DFT results

Task: estimate the PBEsol result for TaNb2WRu2 [P4mm].
Answer: density of states N(E) averaged over approximately EF ± 0.2 eV 0.819 states/eV per atom, modulus of rigidity (Hill average) 82.54 GPa, Young's modulus E in the Hill approximation 223.9 GPa, elastic constant C11 348.8 GPa, elastic constant C12 238.8 GPa and elastic constant C13 191.2 GPa

Task: estimate the r2SCAN result for CoAgAl2 [P4mm].
Answer: density of states N(E) averaged over approximately EF ± 0.2 eV 0.342 states/eV per atom, average vF 5.306 10⁵ m/s, spin polarisation near the Fermi level -13.21 % and largest on-site spin moment 1.149 μB